{"formula": "(110)-oriented W with a (2×1) superstructure of O in threefold hollows (one O per two surface W atoms)", "case": "reaction aniline → NHPh* + H* (by N-H scission, on the surface's metal atoms), 1.13 nm² slab cell, gas phase at 10 Pa", "xc": "transition-state theory on optB88-vdW//r²SCAN+rVV10", "remark": "r2SCAN+rVV10 missed its lab check on sticking probabilities; assumes that the H is carried off; with estimated vibrations", "log10 of the site-normalized net reaction rate in s⁻¹ at 150 °C, with competing channels neglected": 0.6, "log10 of the site-normalized net reaction rate in s⁻¹ at 250 °C, with competing channels neglected": 0.8, "log10 of the site-normalized net reaction rate in s⁻¹ at 350 °C, with competing channels neglected": 0.5, "log10 of the site-normalized net reaction rate in s⁻¹ at 450 °C, with competing channels neglected": 0.3}
{"formula": "zinc at the coincidence-lattice interface of copper (111) with the oxygen-terminated (0001) face of α-quartz SiO2", "case": "most open Cu site substituted (one solute per 0.66 nm²), 4:1 commensurate cells, misorientation 0°, SiO2 strains 2.8% and 2.8%", "xc": "r²SCAN", "remark": "not checked against measurements; an idealized interface, with no sites tried inside the SiO2", "energy of the segregated solute minus that of the solute on a substitutional site in bulk Cu [eV]": -0.16}
{"formula": "Co(CH3N(CH2)CH2CH2N(CH3)CH3)Cl2* → CoCl2* + CH3N(CH2)CH2CH2N(CH3)CH3* on CoSi(100) (mixed Co/Si termination)", "xc": "harmonic transition-state theory on RPBE//rev-vdW-DF2", "remark": "no saddle, as the path falls straight to the products", "log10 of the forward rate constant in s⁻¹ at 200 °C": 13.0, "log10 of the forward rate constant in s⁻¹ at 300 °C": 13.1, "log10 of the forward rate constant in s⁻¹ at 400 °C": 13.1, "log10 of the reverse rate constant in s⁻¹ at 300 °C, per site at unit coverages": 7.8}
{"formula": "unimolecular decomposition of TiOBr(g) to TiO(g) and Br(g)", "xc": "B2GP-PLYP-D3(BJ)//ωB97X-D3(BJ)", "remark": "not checked against measurements", "bond dissociation energy at 0 K [eV]": 4.00}
{"formula": "c-boron nitride", "case": "C_B, global-minimum configuration found for each charge state", "xc": "HSE", "remark": "not checked against measurements", "(+/-) level relative to the valence band maximum [eV]": 5.21, "pressure coefficient of the (+1/-1) transition level relative to the valence band maximum [meV/GPa]": 15, "pressure coefficient of the depth of the (+1/-1) charge transition level below the conduction band edge [meV/GPa]": -11}
{"formula": "uncovered (111) face of iridium", "case": "C atom (in C6H14NSi; bonded to 3 H and C; one of 4 alike) of reacted SiH3(NiPr2) (split into C6H14NSi (on Ir) and 3 × H (on Ir)), adsorbate coverage of 0.98 per nm²", "xc": "r²SCAN on r²SCAN+rVV10 geometries", "remark": "other products may be lower; the hole is probably overscreened in this small cell; a charge-transfer final state, so the main line may lie higher", "C Bader charge (core-hole state, incl. hole charge) [e]": -1.11, "adsorbate Bader electron gain in the core-hole state (overstates charge transfer)": 0.42}
{"formula": "gas-phase dissociation Cu(NHMe)⁺ → Cu + NHMe⁺ (rearranged)", "xc": "ωB97M-V//ωB97X-D3(BJ)", "remark": "not checked against measurements", "0 K dissociation energy [eV]": 0.97}
{"formula": "Ti(CH3)Cl3 on the Si-terminated (111) surface of C54-phase TiSi2", "xc": "r²SCAN+rVV10//rev-vdW-DF2", "remark": "the same calculation in rev-vdW-DF2 missed its lab check; some starts fell apart, so it may be short-lived", "adsorption energy E_ads (negative = bound) [eV]": -1.08, "E_form using solid Ti and CH4, HCl and H2 gases as references [eV]": -4.24}
{"formula": "Cl-passivated 2×1 Si(100) surface with each dimer atom capped by a single Cl", "case": "one impact of a neutral 25 eV Ar atom, incident along the normal, on a line that passes 1.91 Å from Si 1.2 Å below the top and 0.14 Å from Si 2.5 Å below the top, slab at 0 K, depths below the host's highest atom, negative above it", "xc": "r²SCAN molecular dynamics", "remark": "one trajectory, not a mean", "projectile–nearest-atom separation at 37.3 fs [Å]": 2.72, "projectile–nearest-atom separation at 43.4 fs [Å]": 2.35, "projectile–nearest-atom separation at 57.3 fs [Å]": 1.61, "projectile–nearest-atom separation at 103.3 fs [Å]": 2.89, "projectile–nearest-atom separation at 269.2 fs [Å]": 2.61, "projectile–nearest-atom separation at 389.2 fs [Å]": 3.16}
{"formula": "tantalum disilicide (TaSi2)", "sg": "P6_222", "case": "fluorine hopping between interstitial positions, at the highest-energy saddle point for 3D diffusion, F coordinated by 2 Si and 1 Ta", "xc": "r²SCAN", "net Bader charge of fluorine [e]": -1.02, "F Bader volume [Å3]": 8.2}
{"formula": "amorphous HfO2 with 6.7 OH per 100 Å² of surface", "case": "tetrakis(dimethylamido)hafnium adsorbed on a full inhibitor layer of 1,2,4-triazole (bound by triazole + OH* → C2H2N3* + H2O; 4.2 per nm²), less one molecule per cell,, A = 1.19 nm² per cell", "xc": "HSE06-D3(BJ)//r²SCAN+rVV10", "remark": "not checked against measurements; one patch of a glass that a learned potential made", "non-dissociative adsorption energy (negative if bound) [eV]": -1.22}
{"formula": "a-InGaZnO4 model prepared by cooling at 3 K/ps", "case": "O atom (bonded to 2 In, 1 Ga and 1 Zn at 1.92 to 2.27 Å), no defects, quench #8", "xc": "HSE06 on r²SCAN geometries", "remark": "such values missed their lab check; a learned potential made the glass", "¹⁷O NMR quadrupolar coupling parameter C_Q [MHz]": 1.56}
{"formula": "polar o-ZrO2 with 6.25% of the cations replaced by La and 1.56% of the O sites left vacant as compensation", "case": "ε_biax = -1%, (111) film, one Zr30La2O63 SQS, monodomain, axes: 1 long, 3 along P (P = 0 in fluorite)", "xc": "DFT-LDA", "remark": "not checked against measurements", "piezoelectric modulus e33 [C/m²]": -2.05, "piezoelectric modulus e31 [C/m²]": -0.90, "piezoelectric modulus e32 [C/m²]": -1.75, "piezoelectric modulus e15 [C/m²]": -0.15, "piezoelectric modulus e24 [C/m²]": 0.77}
{"formula": "substitutional C impurity at a lattice site 4.2 Å beneath the (0001) surface of Ru", "case": "relaxed C position: off-site", "xc": "RPBE on rescaled rev-vdW-DF2 geometries", "remark": "the same calculation in rev-vdW-DF2 missed its lab check on pure metals", "C-on-Ru formation energy E_form (chemical potentials: gas-phase CH4 − 2 H2 for C, elemental solid for Ru) [eV]": 4.64}
{"formula": "gaseous Sn(iPr)(NMe2)3", "case": "name: tris(dimethylamido)(isopropyl)tin", "xc": "B2GP-PLYP-D3(BJ)//ωB97X-D3(BJ)", "remark": "not checked against measurements", "VIE [eV]": 7.24, "adiabatic ionisation energy [eV]": 6.90, "adiabatic electron affinity (EA_a) [eV]": 0.01, "anion VDE [eV]": 1.13}
{"formula": "amorphous Al2O3 with 7.2 OH per 100 Å² of surface", "case": "reaction C3H9OSi* + H2 → C3H10OSi + H* at a full inhibitor layer of (diethylamino)trimethylsilane (bound by SiMe3(NEt2) + H* → SiC3H9* + C4H11N; 2.7 per nm²), A = 1.11 nm² per cell", "xc": "ωB97M-V//r²SCAN+rVV10", "remark": "r2SCAN+rVV10 missed its lab check on layers' densities and losses; one patch of a glass that a learned potential made; the slab has a lower form", "activation energy from the adsorbed state [eV]": 1.74, "saddle-point energy relative to the isolated reactants [eV]": 1.67, "ΔE, separated reactants → adsorbed products [eV]": 0.92, "reaction energy to the fully separated products, referenced to the separated reactants [eV]": 2.29, "E_des of the gaseous product [eV]": 1.38}
{"formula": "aluminum nitride (AlN)", "sg": "F-43m", "case": "3-layer microtwin on (111), for the pair of bounding faces", "xc": "r²SCAN", "excess volume per unit fault area, ΔV/A [Å]": -0.044, "electron potential energy discontinuity at the fault, positive if higher on the cation-face side [eV]": 0.498}
{"formula": "O-covered Al(111) at a coverage of 4.8 O atoms/nm², starting from the clean surface", "case": "reaction 1/2 O2(g) → O(surface), surface area of 0.83 nm² per cell", "xc": "RPBE//r²SCAN+rVV10", "remark": "r2SCAN+rVV10 missed its lab check", "average ΔE of reaction over the coverage range from zero to the present coverage [eV]": -4.06, "mean energy change of the reaction on going from 3.6 nm⁻² to this coverage [eV]": -4.16}
{"formula": "Al(C2H5)2Cl adsorbed on Al/Sc-terminated Al3Sc(111)", "xc": "detailed balance with unit sticking on r²SCAN+rVV10//rev-vdW-DF2", "remark": "the same calculation in rev-vdW-DF2 missed its lab check on binding energies", "log10(k_des/s⁻¹) at 200 °C": -0.4, "log10(k_des/s⁻¹) at 300 °C": 2.7, "log10(k_des/s⁻¹) at 400 °C": 4.9}
{"formula": "rhodium metal (Rh)", "sg": "Fm-3m", "case": "unsupported 2.29-nm-thick nanosheet with (110) faces, made, thickness 17 ML, temperature 300 K, current direction [1-10]", "xc": "PBEsol on rescaled r²SCAN geometries", "remark": "not checked against measurements; functionals differ widely on its moments", "ballistic conductance per unit width G/W [G₀/nm]": 52.6, "ballistic conductance per unit area [×10¹⁵ S/m²]": 1.79, "specific ballistic conductance (G/A) divided by its bulk value": 0.771, "electrical conductivity normalized to the bulk value for the same constant relaxation time": 0.604}
{"formula": "Rh7B3", "sg": "P6_3mc", "case": "crystal structure from r2SCAN", "xc": "LAK + Boltzmann transport with a constant mean free path", "remark": "the same calculation in r2SCAN missed its lab check", "apparent carrier conc. n_Hall at 295 K (from magnitude of avg. R_H) [×10²² cm⁻³]": 5.55, "Hall-effect mobility at 295 K per nm of carrier mean free path [cm2/V·s]": 0.773}
{"formula": "O vacancy near the interface of amorphous HfO2 on monolayer WS2", "case": "2.1 Å from interface 1 on the amorphous HfO2 side, site bound to 3 Hf, Fermi energy at the valence band edge of the WS2 monolayer, chemical potential from molecular O2", "xc": "HSE06+D3(BJ)", "remark": "one site in one model; a lower structure may be missing; not checked against measurements", "formation energy of the defect with charge q = +2 [eV]": 0.53}
{"formula": "adsorbed HBr on bare Ta(110)", "case": "0.81 intact molecules per nm²", "xc": "r²SCAN+rVV10", "remark": "at best metastable, as a reacted form is lower in r2SCAN+rVV10", "net Bader charge of the adsorbate [e]": -0.04, "work function change upon adsorption [eV]": -0.54}
{"formula": "niobium trialuminide (Al3Nb)", "sg": "I4/mmm", "case": "TiAl3-type (D0_22), 0.2 at.% Nb-rich", "xc": "RPBE + transition-state theory with r²SCAN vibrations", "remark": "the same calculation in r2SCAN missed its lab check on diffusion in compounds; leaves out a mechanism that could be faster; a lower path may exist", "local Arrhenius slope −k_B ∂ln D/∂(1/T) at 300 °C for net-transport, non-tracer D of Al along c [eV]": 2.52, "log₁₀(D_c / cm² s⁻¹) for net Al transport at 100 °C (non-tracer)": -35.5, "log₁₀(D_c / cm² s⁻¹) for net Al transport at 300 °C (non-tracer)": -23.7, "log₁₀(D_c / cm² s⁻¹) for net Al transport at 400 °C (non-tracer)": -20.4}